r²SCAN gives triclinic Al3F17Sn2 [P-1] (remark: the crystal is unstable) an energy cost of F2 loss of 4.41 eV per molecule.
r²SCAN gives Ag3F8 [P21/c] an energy cost of F2 loss of 1.34 eV per molecule.
r2SCAN+U predicts that monoclinic CrF5Mg [C2/c] (remark: the crystal is unstable) has an energy cost of F2 loss of 7.89 eV per molecule.
r²SCAN predicts that orthorhombic BeF6Mn [Imm2] (remark: the crystal is unstable) has an energy cost of F2 loss of 2.72 eV per molecule.